Calculated properties

Q: What does r2SCAN+rVV10 give for the reaction Hf(NMe2)4 → C8H23HfN4* + H* (by C-H scission; Hf(NMe2)4 = tetrakis(dimethylamido)hafnium) at a full inhibitor layer of benzoic acid (bound by PhCOOH → C7H5O2* + ½ H2; 2.0 per nm²) on bare W(110) (1.48 nm² cell) (remark: not checked against measurements)?
A: The energy of the transition state with respect to the separated reactants is -0.02 eV, the activation barrier relative to the adsorbed state is 0.89 eV, the E_TS(inhibited) − E_TS(uninhibited), each at its best site is 3.60 eV and the energy of the adsorbed products relative to the separated reactants is -0.95 eV.

Q: What does rev-vdW-DF2//r2SCAN+rVV10 give for the reaction Ru(tmm)(CO)3 → Ru(tmm)(CO)2* + CO (Ru(tmm)(CO)3 = tricarbonyl(trimethylenemethane)ruthenium) on Si0.5Ge0.5(100) whose mixed Si-Ge dimers bear OH on Si and H on Ge, on alternating sides of the row (slab cell with a surface area of 1.22 nm²) (remark: not checked against measurements; one random arrangement of the alloy)?
A: The energy of the adsorbed products relative to the separated reactants is 0.71 eV, the reaction energy to the fully separated products, referenced to the separated reactants is 0.98 eV and the E_des of the gaseous product is 0.27 eV.

Task: estimate the optB88-vdW//r2SCAN+rVV10 result for the reaction [O]* + Mo(cht)(CO)3 → [O]Mo(cht)(CO)2* + CO (Mo(cht)(CO)3 = tricarbonyl(cycloheptatriene)molybdenum) at a full inhibitor layer of acetic acid (bound by AcOH → C2H3O* + O* + ½ H2; 3.9 per nm²) on clean (110) surface of molybdenum (slab cell with a surface area of 1.54 nm²) (remark: not checked against measurements).
Answer: reaction energy to the fully separated products, referenced to the separated reactants 0.81 eV

Q: What does r2SCAN+rVV10 give for the reaction Ru(tmm)(CO)3 → Ru(tmm)(CO)2* + CO* (Ru(tmm)(CO)3 = tricarbonyl(trimethylenemethane)ruthenium) at a full inhibitor layer of diethyl sulfide (bound by Et2S → C2H5S* + C2H5*; 2.5 per nm²) on clean (0001) surface of ruthenium (slab cell with a surface area of 1.57 nm²) (remark: the inhibitors move aside, over an unknown barrier)?
A: The smaller reactive Ru-C separation at the transition state is 2.49 Å, the d_long(Ru-C) of the reacting pairs at the TS is 2.72 Å and the transition-state Ru–Ru separation at the reaction centre is 2.73 Å.

Task: estimate the optB88-vdW//r2SCAN+rVV10 result for the reaction O-H* + LaCp3 → O-La(C5H5)2* + CpH (LaCp3 = tris(cyclopentadienyl)lanthanum) on amorphous HfO2 with 6.7 OH per nm² (1.19 nm² cell) (remark: not checked against measurements; one patch of a glass that a learned potential made).
Answer: energy of the adsorbed products relative to the separated reactants -2.00 eV, reaction energy to the fully separated products, referenced to the separated reactants -1.42 eV and E_des of the gaseous product 0.57 eV

Q: What does r2SCAN+rVV10 give for the reaction C4H10O3P* + H2 → BuPO3H2 + H* at a full inhibitor layer of butylphosphonic acid (bound by BuPO3H2 → PC4H10O3* + ½ H2; 5.6 per nm²) on bare (100) face of TiN (slab cell with a surface area of 1.78 nm²) (remark: this method missed its lab check on layers' densities and losses)?
A: The energy of the adsorbed products relative to the separated reactants is 2.33 eV, the reaction energy to the fully separated products, referenced to the separated reactants is 4.03 eV and the E_des of the gaseous product is 1.70 eV.

Q: What does rev-vdW-DF2//r2SCAN+rVV10 give for the reaction [C4H10Si]H* + Ru(EtCp)2 → [C4H10Si]Ru(EtCp)* + EtCpH (Ru(EtCp)2 = bis(ethylcyclopentadienyl)ruthenium) at a full inhibitor layer of butylsilane (bound by SiH3(nBu) → SiC4H11* + ½ H2; 6.1 per nm²) on clean (111) surface of copper (slab cell with a surface area of 1.48 nm²) (remark: not checked against measurements; from a constrained structure, not a true saddle)?
A: The energy of the transition state with respect to the separated reactants is 9.91 eV and the activation barrier relative to the adsorbed state is 10.36 eV.

Q: What does transition-state theory on optB88-vdW//r2SCAN+rVV10 give for the reaction [C4H9S]* + Hf(NMe2)4 → NMe2* + [C4H9S]Hf(NMe2)3 (Hf(NMe2)4 = tetrakis(dimethylamido)hafnium) at a full inhibitor layer of butanethiol (bound by BuSH → C4H9S* + H*; 4.4 per nm²) on clean (010) surface of orthorhombic NiSi (Pnma, b < a and b < c) (supercell area 1.13 nm², p_gas = 10 Pa) (remark: not checked against measurements; crowded by its periodic images; from a constrained structure, not a true saddle; the final products' energy is unknown; the slab has a lower form; with estimated vibrations)?
A: The log10 of the net rate per site in s⁻¹ at 150 °C, for this reaction in the absence of competing ones is -47.8, the log10 of the net rate per site in s⁻¹ at 250 °C, for this reaction in the absence of competing ones is -40.0 and the log10 of the net rate per site in s⁻¹ at 350 °C, for this reaction in the absence of competing ones is -34.7.

Task: estimate the rev-vdW-DF2//r2SCAN+rVV10 result for the reaction SiMe2Cl2 → SiMe2Cl* + Cl* (with one of the surface's OH pulled off it and onto the Si in the product's settled form, so that the unit has no bond to the surface; SiMe2Cl2 = dichlorodimethylsilane) on amorphous Al2O3 with 7.2 OH per nm² (1.11 nm² cell) (remark: r2SCAN+rVV10 missed its lab check on barriers; a lower path may exist; one patch of a glass that a learned potential made; the slab has a lower form).
Answer: activation barrier relative to the adsorbed state 1.17 eV and energy of the transition state with respect to the separated reactants 0.36 eV

Task: estimate the transition-state theory on ωB97M-V//r2SCAN+rVV10 result for the reaction NH2* + OctPO3H2 → C8H18O3P* + NH3 (OctPO3H2 = octylphosphonic acid) on amorphous Si3N4, surface groups: 4.3 NH2/nm² + 4.3 NH/nm² (supercell area 2.33 nm², p_gas = 10 Pa) (remark: r2SCAN+rVV10 missed its lab check on sticking probabilities; its edge-sharing tetrahedra may be unusually reactive; one patch of a glass that a learned potential made; other bonds change too; the slab has a lower form).
Answer: log10 of the net rate per site in s⁻¹ at 150 °C, for this reaction in the absence of competing ones 3.9, log10 of the net rate per site in s⁻¹ at 350 °C, for this reaction in the absence of competing ones 3.4 and log10 of the net rate per site in s⁻¹ at 450 °C, for this reaction in the absence of competing ones 2.1

Task: estimate the transition-state theory on optB88-vdW//r2SCAN+rVV10 result for the reaction Ru(EtCp)* + H2 → RuH* + EtCpH on amorphous MoO3 with 4.1 OH per nm² (a model of molybdenum's native oxide), carrying the product of O-H* + Ru(EtCp)(dmpd) → O-Ru(EtCp)* + Hdmpd (supercell area 1.46 nm², p_gas = 10 Pa) (remark: not checked against measurements; from a constrained structure, not a true saddle; one patch of a glass that a learned potential made; the precursor's own reaction is doubtful; with estimated vibrations).
Answer: common logarithm of the forward reaction rate coefficient (per second, from the adsorbed state) at 250 °C -0.2

Q: What does transition-state theory on r2SCAN+rVV10 give for HfCl4 adsorbed on a full inhibitor layer of (dimethylamino)trimethylsilane (bound by SiMe3(NMe2) → SiC5H14N* + ½ H2; 2.0 per nm²) on bare tetragonal W2N(001), β-Mo2N-type (supercell area 1.46 nm², p_gas = 10 Pa) (remark: not checked against measurements; its electronic state is in doubt; the slab has a lower form; with estimated vibrations)?
A: The lg θ_eq for molecular adsorption at 250 °C, with no reactions considered is 0.0.

Q: What does transition-state theory on HSE06-D3(BJ)//r2SCAN+rVV10 give for bis(ethylcyclopentadienyl)ruthenium adsorbed on a full inhibitor layer of octylphosphonic acid (bound by OctPO3H2 + OH* → PC8H18O3* + H2O; 4.1 per nm²), less one molecule per cell, on non-crystalline SiO2 with 4.1 surface OH groups per square nanometer (slab cell with a surface area of 1.45 nm²) (remark: not checked against measurements; one patch of a glass that a learned potential made; the reference layer relaxed to a lower form; the slab has a lower form; with estimated vibrations)?
A: The activation energy of non-dissociative desorption at 250 °C (Arrhenius) is 0.61 eV, the log10 of the molecular desorption rate constant in s⁻¹ at 150 °C is 10.9 and the log10 of the molecular desorption rate constant in s⁻¹ at 250 °C is 12.4.

Task: estimate the transition-state theory on rev-vdW-DF2//r2SCAN+rVV10 result for the reaction Hf(NMe2)4 → Hf(NMe2)3* + NMe2* (Hf(NMe2)4 = tetrakis(dimethylamido)hafnium) at a full inhibitor layer of acetic acid (bound by AcOH → C2H3O2* + ½ H2; 7.2 per nm²) on bare Pt(111) (1.67 nm² cell, gas at 10 Pa) (remark: not checked against measurements; a surface atom is drawn up, over an unknown barrier; from a constrained structure, not a true saddle; the inhibitors move aside, over an unknown barrier; with estimated vibrations).
Answer: common logarithm of the forward reaction rate coefficient (per second, from the adsorbed state) at 250 °C -15.8

Task: estimate the transition-state theory on ωB97M-V//r2SCAN+rVV10 result for the reaction HfCl4 → HfCl4* (between the inhibitors) at a full inhibitor layer of trimethoxy(propyl)silane (bound by Si(nPr)(OMe)3 + H* → SiC5H13O2* + CH4O; 2.0 per nm²) on amorphous TiO2 with 4.1 OH per nm² (1.46 nm² cell, gas at 10 Pa) (remark: not checked against measurements; from a constrained structure, not a true saddle; one patch of a glass that a learned potential made; the product can fall back, so it assumes a further step that takes 1 s; the top may be a constrained point on the way into the layer; with estimated vibrations).
Answer: log10 of the net rate per site in s⁻¹ at 350 °C, for this reaction in the absence of competing ones 3.6

Q: What does RPBE//r2SCAN+rVV10 give for the reaction Hf(OiPr)4 → Hf(OiPr)3* + OiPr* (Hf(OiPr)4 = tetraisopropoxohafnium) on bare cubic TaN(100), distorted (1.54 nm² cell) (remark: r2SCAN+rVV10 missed its lab check on barriers; a structure isn't fully relaxed; its electronic state is in doubt; the ideal slab's distortion is peculiar to this cell)?
A: The activation barrier relative to the adsorbed state is 1.35 eV and the energy of the transition state with respect to the separated reactants is 0.78 eV.

Task: estimate the optB88-vdW//r2SCAN+rVV10 result for H2 adsorbed on wurtzite CoO(0001) with 5.7 bridging OH per nm² (a model of cobalt's native oxide), carrying the product of RuCp2 → C10H9Ru* + H* (by C-H scission, and then H2O leaves to the gas, taking the surface's OH with it) (slab cell with a surface area of 1.40 nm²) (remark: not checked against measurements; the precursor's own reaction is doubtful; this method nearly closes the oxide's gap).
Answer: molecular adsorption energy, E(surface + molecule) − E(surface) − E(molecule) -0.10 eV

Task: estimate the optB88-vdW//r2SCAN+rVV10 result for the reaction Hf(NEtMe)4 → Hf(NEtMe)3* + NEtMe* (Hf(NEtMe)4 = tetrakis(ethylmethylamido)hafnium) on bare (100) face of TiC (slab cell with a surface area of 1.21 nm²) (remark: r2SCAN+rVV10 missed its lab check on barriers; a higher saddle may lie on the way; crowded by its periodic images).
Answer: activation barrier relative to the adsorbed state 0.91 eV and energy of the transition state with respect to the separated reactants -1.48 eV

Q: What does r2SCAN+rVV10 give for bis(acetylacetonato)dioxomolybdenum adsorbed on Cu2O(100) with 5.6×10¹⁴ cm⁻² bridging OH (copper native oxide model) (slab cell with a surface area of 1.43 nm²) (remark: crowded by its periodic images)?
A: The change in the cell's dipole moment on adsorption (positive if its positive end points outward) is 0.68 e Å, the zero-point energy correction to the adsorption energy is 0.05 eV and the entropy of adsorption in the harmonic approximation at 250 °C and 1 bar is -245 J/(mol K).

Q: What does r2SCAN+rVV10 give for the reaction Ru(C5H5)(CO)2* + H2 → RuH(C5H5)(CO)2* + H* (with that H on an atom that held the fragment, and then RuC7H6O2 leaves to the gas) on product state of O-H* + RuCpEt(CO)2 → O-Ru(C5H5)(CO)2* + C2H6 on amorphous Ta2O5 with 4.7 OH per nm² (slab cell with a surface area of 1.27 nm²) (remark: one patch of a glass that a learned potential made; the slab has a lower form)?
A: The transition-state Bader charge of the reacting O atom is -1.24 e and the transition-state Bader charge of the reacting Ru atom is 0.92 e.

Q: What does transition-state theory on optB88-vdW//r2SCAN+rVV10 give for the reaction O-H* + Ru(EtCp)2 → O-Ru(EtCp)* + EtCpH (Ru(EtCp)2 = bis(ethylcyclopentadienyl)ruthenium) on ZnO(0001) (wurtzite, hydroxylated, bridging OH 5.6/nm²) (supercell area 1.08 nm², p_gas = 10 Pa) (remark: r2SCAN+rVV10 missed its lab check on sticking probabilities; a higher saddle may lie on the way; the polar slab has an unscreened field)?
A: The k_B T² d ln k/dT for the reaction from the adsorbed state at 250 °C is 1.64 eV, the common logarithm of the forward reaction rate coefficient (per second, from the adsorbed state) at 250 °C is -3.4, the log10(k_−1/s⁻¹) for the reverse step at 250 °C is 8.8 and the log10 of the reactive uptake coefficient at 250 °C is -10.9.